Calculations on rhombohedral Y2Zr2Rh3 (R-3m) with rMS-RPBEl yield a theoretical E_g of 0.0 eV.
Calculations on In2AlP3 (I4/mmm) with LDA yield a theoretical E_g of 0.0 eV.
With r2SCAN, we obtain for rhombohedral NiGaGe2O6 (R3) (at the lattice parameters of NiGaPb2O6) an avg. NN distance r_NN of 1.951 angstrom and an average distance from the Ge site to its 6 nearest neighbors of 2.155 angstrom.
With r2SCAN, we obtain for Pu3Sn (P4mm) (+1.5% biaxial strain in the (100) plane, other dimensions held) (remark: doubtful: the result may have an error that comes from the set-up or the analysis) a maximum local spin moment of 5.476 μ_B.
With SCAN, we obtain for Ti5RuFe4 (P4/mmm) a density of states N(E) averaged over approximately E_F ± 0.2 eV of 0.188 states/eV per atom.
With SevenNet-l3i5 (machine-learned potential), we obtain for trigonal ordered TaW0.5Mo0.5Co4 (P3m1) an elastic stiffness constant C44 of 61.29 GPa, a Poisson's ratio (Voigt–Reuss–Hill average) of 0.361, a longitudinal sound speed in the polycrystalline material of 5.355 km/s, a transverse wave speed c_T in a polycrystalline solid of 2.498 km/s and a θ_D from elastic constants of 362.0 K.
With PET-OMAD-S (machine-learned potential), we obtain for tetragonal Pt3AgCd2 (P4/mmm) a modulus of rigidity (Hill average) of 49.11 GPa, a Young's modulus (Voigt–Reuss–Hill average) of 134.0 GPa, an elastic stiffness constant C11 of 227.1 GPa, an elastic stiffness constant C12 of 109.1 GPa, an elastic stiffness constant C13 of 151.8 GPa and an elastic stiffness constant C33 of 204.5 GPa.
Calculations on tetragonal RuBi4Br2 (I4/m) (+3% biaxial strain in (110), no Poisson relaxation) with r2SCAN+rVV10 yield a theoretical E_g of 1.1 eV.
With PBEsol, we obtain for rhombohedral SbGaF6 (R-3) a modulus of rigidity (Hill average) of 20.50 GPa, a Young's modulus (Voigt–Reuss–Hill average) of 43.15 GPa, an elastic stiffness constant C11 of 37.98 GPa, an elastic stiffness constant C12 of -12.17 GPa, an elastic stiffness constant C13 of 16.37 GPa and an elastic stiffness constant C33 of 58.67 GPa.
With rev-vdW-DF2, we obtain for trigonal W2MoVTe8 (P3m1) a volume of 25 Å³/atom.
Calculations on tetragonal FeCo4Ga5 (P4/mmm) with r2SCAN (remark: doubtful) yield a volume of 12 Å³/atom.
With PBEsol, we obtain for hexagonal Ba3RhC3N3 (P63/m) (P = 2 GPa) a m_e* of 0.71 mₑ.
With r2SCAN0+SOC, we obtain for rhombohedral ordered Ga0.375Al0.625As0.375Sb0.625 (R3m) a volume of 26 Å³/atom.
With PBEsol, we obtain for BaMg2La (Fm-3m) a ΔH_f of 0.0 eV atom⁻¹.
Calculations on monoclinic MnFe3B4 (C2/c) with HSE06 yield a theoretical E_g of 0.0 eV.
Calculations on hexagonal TeS (P63mc) with WC yield a density of states N(E) averaged over approximately E_F ± 0.2 eV of 0.394 states/eV per atom and a mean Fermi velocity ⟨v_F⟩ of 2.641 10⁵ m/s.
With r2SCAN+rVV10, we obtain for tetragonal Ca2In (I4/mmm) (remark: doubtful) a density of states N(E) averaged over approximately E_F ± 0.2 eV of 0.610 states/eV per atom.
Calculations on orthorhombic WTiMo2S8 (Imm2) with rev-vdW-DF2 yield a ΔH_f of -1.1 eV atom⁻¹.
Calculations on rhombohedral InGaZnO4 (R3m) with DD-RSH-CAM yield a theoretical smallest valence-to-conduction band gap at the same k-point of 4.331 eV. In experiments on InGaZnO4 (R-3m), the band gap is 3.5 eV (single crystal).
Calculations on rhombohedral MgPb2Sn2Te5 (R3m) with r2SCAN yield a directional harmonic mean hole mass ⟨1/m_h*⟩⁻¹ of 0.106 mₑ.
With r2SCAN, we obtain for monoclinic ScHf2TaC4 (P2/m) a lattice constant a of 5.600 angstrom, a lattice parameter b of 3.244 angstrom, a lattice parameter c of 5.624 angstrom, a density ρ of 10.86 g/cc, an avg. NN distance r_NN of 2.271 angstrom and an interaxial angle β in the conventional cell of 109.2 degrees.
With PBEsol, we obtain for orthorhombic PdSn3 (Pmmn) (+1% equibiaxial strain in (001)) (remark: doubtful: the k-mesh, or the interpolation on it, may be too coarse) a density of states N(E) averaged over approximately E_F ± 0.2 eV of 0.439 states/eV per atom.
With LDA, we obtain for monoclinic CuBS2 (P21) (+1.5% strain along [001], no Poisson relaxation) a directional harmonic mean hole mass ⟨1/m_h*⟩⁻¹ of 1.692 mₑ.
With PET-OMAD-S (machine-learned potential), we obtain for hexagonal Pt2Zn4GaSi (P-6m2) a modulus of rigidity (Hill average) of 42.24 GPa, a Young's modulus (Voigt–Reuss–Hill average) of 114.5 GPa, an elastic stiffness constant C11 of 219.3 GPa, an elastic stiffness constant C12 of 138.0 GPa, an elastic stiffness constant C13 of 65.00 GPa and an elastic stiffness constant C33 of 221.5 GPa.
With PBEsol+DMFT, we obtain for tetragonal TiAu2In (P4/mmm) a max. long-lived d moment (PM state) of 0.545 μ_B, an instantaneous d-shell moment (maximum over sites) of 1.713 μ_B and a quasiparticle mass enhancement of 1.507.
With r2SCAN, we obtain for tetragonal CoRhNi10 (I4/mmm) (strained +1.5% in shear between [001] and [110]) an avg. NN distance r_NN of 2.454 angstrom, a min. Co–1NN distance of 2.484 angstrom and a maximum first-shell Co–neighbour separation r_max of 2.559 angstrom.
Calculations on cubic ZrGa12 (Fm-3m) with r2SCAN+rVV10+SOC yield a ΔH_f of 0.3 eV atom⁻¹.
With PBEsol, we obtain for tetragonal IrPtNi2Al4 (I4mm) (uniaxial strain ε = -1.5% along [110]) a density of states N(E) averaged over approximately E_F ± 0.2 eV of 0.437 states/eV per atom, a strain energy of 0.674 meV atom⁻¹ and a tension-positive uniaxial stress of -1.393 GPa.
Calculations on monoclinic C2H8ZnN2O4Te2 (P21/c) (P = 8 GPa) with r2SCAN yield a m_e* of 0.89 mₑ.
With SevenNet-l3i5 (machine-learned potential), we obtain for rhombohedral Nb2CoAl3 (R-3m) a bulk modulus B of 162 GPa.
Calculations on orthorhombic Ga2SiO5 (Pnma) with PBEsol yield a volume of 11 Å³/atom.
With HSE06, we obtain for trigonal CaV2O6 (P-31m) a theoretical smallest valence-to-conduction band gap at the same k-point of 3.201 eV.